Calculated properties

When monoclinic SrCa(O2)2 [#13] is calculated with r²SCAN, the total magnetic moment per atom is 0.00 Bohr magnetons per atom.
When cubic FeOsIrGe [#216] is calculated with r²SCAN, the total magnetic moment per atom is 1.11 Bohr magnetons per atom.
When hexagonal Ca2Mo3As3 [#187] is calculated with r²SCAN, the total magnetic moment per atom is 0.00 Bohr magnetons per atom.
We ran HSE06 on rhombohedral LiTa(BO3)2 [#148] and found that its total magnetic moment per atom is 0.00 Bohr magnetons per atom.
When orthorhombic Zr3CoSi3 [#62] is calculated with r²SCAN, the total magnetic moment per atom is 0.00 Bohr magnetons per atom.
When rhombohedral Sc3Hf2N5 [#166] is calculated with r²SCAN, the total magnetic moment per atom is 0.00 Bohr magnetons per atom.
When monoclinic LiCa3AlAs2S2 [#10] is calculated with r²SCAN+rVV10, the total magnetic moment per atom is 0.00 Bohr magnetons per atom.
When monoclinic Bi15NiTi15SbO56 [#5] is calculated with r²SCAN, the total magnetic moment per atom is 0.00 Bohr magnetons per atom.
When Hf5BN3 [P3m1] is calculated with PBEsol, the total magnetic moment per atom is 0.00 Bohr magnetons per atom.
When orthorhombic KRh3O6 [#63] is calculated with r²SCAN (remark: the magnetic order is undecided), the total magnetic moment per atom is 0.07 Bohr magnetons per atom.
We ran HSE06 on Ag4(SO4)Te [P213] and found that its total magnetic moment per atom is 0.00 Bohr magnetons per atom.
When monoclinic Li6Rh4Pd4Pt4Ge3Si3 [#12] is calculated with r²SCAN+rVV10, the total magnetic moment per atom is 0.00 Bohr magnetons per atom.
When KBa6GdZr2Ti6O24 [Cm] is calculated with r²SCAN (remark: the magnetic order is undecided), the total magnetic moment per atom is 0.17 Bohr magnetons per atom.
We ran r²SCAN on orthorhombic BaPdSe [#63] and found that its total magnetic moment per atom is 0.00 Bohr magnetons per atom.
We ran r²SCAN on orthorhombic Ba2Y3Ge4 [#62] and found that its total magnetic moment per atom is 0.09 Bohr magnetons per atom.
When orthorhombic Sr29La2O32 [#65] is calculated with r²SCAN, the total magnetic moment per atom is 0.00 Bohr magnetons per atom.
We ran r²SCAN+rVV10 on CaMgSi2N4 [Pc] and found that its total magnetic moment per atom is 0.00 Bohr magnetons per atom.
We ran r²SCAN+rVV10 on trigonal ScAl3Te6 [#163] and found that its total magnetic moment per atom is 0.00 Bohr magnetons per atom.
We ran r²SCAN+rVV10 on ZnBeSi2N4 [Pc] and found that its total magnetic moment per atom is 0.00 Bohr magnetons per atom.
When MnRhTe4 [P21/m] is calculated with r²SCAN (remark: the magnetic order is undecided), the total magnetic moment per atom is 0.58 Bohr magnetons per atom.
We ran r²SCAN on orthorhombic ZnSiN2 [#29] and found that its total magnetic moment per atom is 0.00 Bohr magnetons per atom.
When monoclinic LiAgMg2Pd(PO4)2(SO4) [#15] is calculated with r²SCAN+rVV10, the total magnetic moment per atom is 0.00 Bohr magnetons per atom.
When cubic CaO2 [#205] is calculated with r²SCAN, the total magnetic moment per atom is 0.00 Bohr magnetons per atom.
When monoclinic Nd5NSe4 [#11] is calculated with r²SCAN (remark: 4f moments left out), the total magnetic moment per atom is 0.00 Bohr magnetons per atom.
We ran r²SCAN on AlZr4S8 [R-3m] and found that its total magnetic moment per atom is 0.00 Bohr magnetons per atom.
When orthorhombic Sc2NiGa2 [#38] is calculated with r²SCAN, the total magnetic moment per atom is 0.00 Bohr magnetons per atom.
We ran r²SCAN on monoclinic Cr2Mo3O12 [#15] and found that its total magnetic moment per atom is 0.00 Bohr magnetons per atom.
We ran r²SCAN on KVO3 [Pbcn] and found that its total magnetic moment per atom is 0.00 Bohr magnetons per atom.
We ran r²SCAN on rhombohedral Zn13Ga2O16 [#166] and found that its total magnetic moment per atom is 0.00 Bohr magnetons per atom.
When monoclinic NaMg2AlTe4 [#7] is calculated with r²SCAN+rVV10, the total magnetic moment per atom is 0.00 Bohr magnetons per atom.
When tetragonal KSrTiTaN4 [#129] is calculated with r²SCAN, the total magnetic moment per atom is 0.00 Bohr magnetons per atom.
When trigonal Y6O6(CN2)2Se [#164] is calculated with r²SCAN, the total magnetic moment per atom is 0.00 Bohr magnetons per atom.